InGa3O6 (No. 2) / r2SCAN / phonon free energy Fph(50 K) 70 meV/atom / phonon free energy Fph(100 K) 69 meV/atom / phonon free energy Fph(200 K) 60 meV/atom / phonon free energy Fph(298 K) 45 meV/atom / phonon free energy Fph(600 K) -37 meV/atom / phonon free energy Fph(1000 K) -201 meV/atom
NdCrS3 (No. 62) / r2SCAN and PBEsol+U / maximum polar-mode LO frequency ωLO 380 cm^-1
Ba3CaRhO6 (No. 167) / r2SCAN / phonon band center 265 cm^-1 / Debye temperature from the mean phonon frequency 508 K / widest gap in the phonon density of states 16 cm^-1 / zero-point energy 49.2 meV/atom / specific heat capacity at constant volume cV (T = 298 K) 0.360 kJ/(kg K)
V3SiC (No. 63) / r2SCAN / compressive thermal stress along a per unit temperature rise in a fixed cell at 300 K 3.6 MPa/K / thermal pressure slope ∂Pth/∂T along b at 300 K 5.3 MPa/K / ∂Pc/∂T at constant strain at 300 K 4.8 MPa/K
CaSnS2 (No. 11) / r2SCAN with spin–orbit coupling (remark: The undoped crystal's own electrons and holes change the coefficient by 10 μV/K or more up to 10¹⁸ per cm³ at 900 K, and the second set's often at heavier doping and lower temperature too. Those values hang on the gap, and on giving electrons and holes the same relaxation time. r2SCAN usually makes a gap too narrow. HSE06 gives these bands a gap of 0.81 eV) / smallest eigenvalue of the σ/τ tensor at zero doping and 300 K 1.7e-06 ×10¹⁸ per Ω m s / smallest eigenvalue of the σ/τ tensor at zero doping and 600 K 0.0015 ×10¹⁸ per Ω m s / smallest eigenvalue of the σ/τ tensor at zero doping and 900 K 0.016 ×10¹⁸ per Ω m s
Li4Ca(BO3)2 (No. 58), mobile electrons / r2SCAN with spin–orbit coupling / thermopower S with 1e+18 carriers/cm³ at 600 K -529 μV K⁻¹ / thermopower S with 1e+19 carriers/cm³ at 600 K -333 μV K⁻¹ / thermopower S with 1e+20 carriers/cm³ at 600 K -152 μV K⁻¹ / thermopower S with 1e+21 carriers/cm³ at 600 K -38 μV K⁻¹
CaZn7O8 (No. 156) / r2SCAN / maximum phonon frequency 591 cm^-1 / maximum ωLO(Γ) 586 cm^-1 / phonon band center 313 cm^-1 / Debye temperature from the mean phonon frequency 601 K / widest gap in the phonon density of states 70 cm^-1 / zero-point energy 58.3 meV/atom
Ca3HfZr2N6 (No. 12) / r2SCAN (remark: without LO-TO splitting) / top zone-centre optical mode 621 cm^-1